First-principles data

Calculations on the band of the symmetric Zn-F stretch of F bonded to three Zn (6 modes per cell) on fluorinated wurtzite ZnO(0001), with 5.6 bridging F per nm² (cell area 1.1 nm²) with rev-vdW-DF2 (remark: not checked against measurements; the slab has an unscreened polarization field; less sure, as it couples to atoms that were held) yield an infrared intensity (per cell, field normal to the surface) of 84 km/mol.
With rev-vdW-DF2, we obtain for the band of the rock of CH3 bonded to Si (the highest in wavenumber of 3 such; 2 modes per cell) at the reacting site after the step N-H* + SiMe3Cl → N-SiMe2Cl* + CH4 on β-Si3N4(0001) with surface densities of 6.0 nm⁻² for NH2 and 6.0 nm⁻² for NH (cell area 1.5 nm²) (remark: not checked against measurements; the product may have lower forms) an infrared intensity (per cell, field normal to the surface) of 1.9 km/mol.
With r2SCAN+rVV10, we obtain for the band of the Mo-O stretch of OH bonded to Mo (mixed with the bend of OH bonded to Ga; Mo-O stretch of O bonded to Ga and Mo; one mode per cell) at the reacting site after the step O-MoO2Cl* + H2O → O-MoO2(OH)* + HCl (earlier: MoO2Cl2 binds at O-H and loses Cl as HCl) on amorphous InGaZnO4 with a surface OH density of 6.9 nm⁻² (cell area 1.2 nm²) (remark: not checked against measurements; one small patch, and a learned potential made the glass; the product may have lower forms) an infrared intensity (per cell, field normal to the surface) of 0.4 km/mol.
With DFT-PBEsol, we obtain for the band of the skeletal bend at CH bonded to two C and Ir (mixed with the skeletal bend at Ir bonded to four C and O; the 3rd highest in wavenumber of 4 such; one mode per cell) at the reacting site after the step O-H* + Ir(MeCp)(chd) → O-Ir(chd)* + MeCpH (chd = 1,3-cyclohexadiene) on α-cristobalite SiO2(101) with a single-silanol density of 4.9 nm⁻² (cell area 1.6 nm²) (remark: not checked against measurements; the product may have lower forms; rough, from few k-points) an infrared intensity (per cell, summed over both in-plane directions) of 1.0 km/mol.
With DFT-PBEsol, we obtain for the band of the antisymmetric C-H stretch of CH3 bonded to two Rh (one mode per cell) at the reacting site after the step OMe* → O* + CH3* (earlier: OMe is adsorbed alone) on clean Rh(111) surface (cell area 1.0 nm²) (remark: not checked against measurements; the product may have lower forms) an infrared intensity (per cell, field normal to the surface) of 0.0 km/mol.
With DFT-PBEsol, we obtain for the band of the symmetric C-H stretch of CH3 bonded to N (6 modes per cell) at the reacting site after the step Si-H* + Hf(NMe2)4 → Si-Hf(NMe2)3* + HNMe2 on 4H-SiC(0001), with one H on each top Si atom (1.0 nm² cell) (remark: not checked against measurements; the product may have lower forms) an infrared intensity (per cell, field normal to the surface) of 46 km/mol.
With DFT-PBEsol, we obtain for the band of the bend of CH bonded to two C and Ru (mixed with the C-C stretch of CH bonded to two C and Ru; the 3rd highest in wavenumber of 5 such; 3 modes per cell) at the reacting site after the step Si-H* + Ru(EtCp)(dmpd) → Si-Ru(EtCp)* + Hdmpd (dmpd = 2,4-dimethylpentadienyl) on H-terminated Si(100)-(2×1) (one H per dimer atom) (cell area 1.2 nm²) (remark: not checked against measurements; the product may have lower forms; rough, from few k-points) an infrared intensity (per cell, summed over both in-plane directions) of 44 km/mol.
With rev-vdW-DF2, we obtain for the band of the rock of PH2 bonded to Ge (one mode per cell) at the reacting site after the step PH3(g) → PH2* + H* (at the two atoms of one dimer (bare Ge and bare Ge)) on pristine Ge(001)(2×1) (cell area 2.6 nm²) (remark: not checked against measurements; the product may have lower forms) an infrared intensity (per cell, field normal to the surface) of 1.5 km/mol.
Calculations on the band of the O-H stretch of hydrogen-bonded OH bonded to Al (one mode per cell) at the reacting site after the step O-H* + SiMe3(NMe2) → O-SiMe3* + HNMe2 on AlN(10-10), with one OH on each top Al and one H on each top N (0.9 nm² cell) with DFT-PBEsol (remark: not checked against measurements; the product may have lower forms; rough, from few k-points) yield an infrared intensity (per cell, summed over both in-plane directions) of 510 km/mol.
With DFT-PBEsol, we obtain for the band of the bend of CH bonded to two C and two Mo (mixed with the C-C stretch of CH bonded to two C and two Mo; the 3rd highest in wavenumber of 7 such; 2 modes per cell) at the reacting site after the step RuCp2 → Ru(C5H5)* + C5H5* on clean Mo(110) surface (cell area 1.1 nm²) (remark: not checked against measurements; the product may have lower forms) an infrared intensity (per cell, field normal to the surface) of 0.1 km/mol.
With r2SCAN+rVV10, we obtain for the band of the bend of OH bonded to two Al and Mo (one mode per cell) at the reacting site before the step O-H* + (O)2MoF4* → (O)3MoF3* + HF (earlier: MoF6 binds at O-H and loses F as HF, then the grafted group loses F as HF to another O-H) on hydroxylated α-Al2O3(0001) with a bridging OH density of 15.3 nm⁻² (cell area 1.4 nm²) (remark: not checked against measurements; less sure, as it couples to atoms that were held) an infrared intensity (per cell, field normal to the surface) of 7.1 km/mol.
With DFT-PBEsol, we obtain for the band of the symmetric La-F stretch of F bonded to two La (mixed with the antisymmetric La-F stretch of F bonded to four La; antisymmetric La-F stretch of F bonded to three La; one mode per cell) on fluorinated hexagonal La2O3(0001), with 15.0 F per nm² (cell area 1.2 nm²) (remark: not checked against measurements; one of several forms of this termination; less sure, as it couples to atoms that were held) an infrared intensity (per cell, field normal to the surface) of 2.9 km/mol.